Simulation summary

- AuAg₂NaCl₈ in P2/m: r²SCAN+rVV10 electron effective mass along b 4.5 mₑ, conduction-band effective mass at 20° from [101̄] 12 mₑ
- Ga₂Zn₂Au₇ in C2/m: r2SCAN interband ε2 at 0.5 eV 86, interband ε2 at 0.75 eV 74, interband ε2 at 1 eV 53, interband ε2 at 1.25 eV 36, interband ε2 at 1.5 eV 32, interband ε2 at 2 eV 20
- Au₂BaF₁₂ in P1: r²SCAN+rVV10 Vzz at the Ba nucleus 2.17 ×10²¹ V/m², EFG asymmetry parameter η at the Ba site 0.60, Ba NQCC (absolute value) 12.4 MHz, highest ν_NQR(Ba) 6.55 MHz
- ZrBa₂Se₂S₂ in I4/mmm: r²SCAN+rVV10 shifted to the HSE06 gap long-wavelength refractive index 2.63, electronic dielectric constant 6.93, refractive index at a wavelength of 589 nm 3.18, optical anisotropy Δn in the long-wavelength limit 0.014, birefringence Δn at 589 nm 0.028, absorption threshold for vertical transitions at α = 1 μm⁻¹ 2.08 eV
- InPt₂Ge in Pbcm: r2SCAN ratio of absorption cross-section to particle volume for a small sphere suspended in water at wavelengths of 400 to 700 nm 17 μm²/μm³, ratio of absorption cross-section to particle volume for a small sphere suspended in water at wavelengths of 700 to 1350 nm 6.7 μm²/μm³
- IrNiTiMg in F4̄3m: r2SCAN total DOS at the Fermi energy calculated with SOC 0.62 per eV per atom, E_coh (SOC) 4.89 eV/atom
- Mg₂SrBa₆ in C2/m: r2SCAN 5p orbital population per Ba atom (occupied states) 6.0, centre of gravity of the occupied Ba 5p states with respect to the Fermi energy -14.51 eV
- TiLaSi in P4/nmm: r2SCAN (remark: metallic, and in good metals electrons carry most of the heat) K/μ 1.59, longitudinal wave velocity 4.78 km/s, transverse sound velocity 2.79 km/s, Debye-averaged speed of sound 3.10 km/s, θ_Debye 322 K, κ_min 0.70 W/(m·K)
- Hf₂Ge in I4/mcm: r2SCAN Ge NQCC (absolute value) 59.6 MHz, highest ν_NQR(Ge) 9.93 MHz
- Cu₅Ni₅La₂ in Pmmm: r2SCAN average Bader charge of La 1.48 e, average Bader charge of Ni -0.34 e, average Bader charge of Cu -0.25 e
- GaNiV in P6̄2m: r2SCAN Vzz at the V nucleus -4.60 ×10²¹ V/m², EFG asymmetry parameter η at the V site 0.50, V NQCC (absolute value) 5.78 MHz, highest ν_NQR(V) 1.21 MHz, Vzz at the Ga nucleus 5.91 ×10²¹ V/m², EFG asymmetry parameter η at the Ga site 0.13
- Ga₃NiCa₃Ge₂ in P6̄2m: r2SCAN average Bader charge of Ca 1.33 e, average Bader charge of Ni -0.73 e, average Bader charge of Ga -0.21 e, average Bader charge of Ge -1.32 e